## Mg2SSe [R3m], neutral Mg vacancy (next to 3 S and 1 Se), 32-atom cell
r2SCAN results
net spin moment of the cell: 2 μB
largest spin moment on one atom: 0.381 μB

## Cs2I6Pd [Fm-3m, no. 225], neutral Pd monovacancy, 36-atom cell
PBEsol results
remark: doubtful
net spin moment of the cell: 0.179 μB
largest spin moment on one atom: 0.009 μB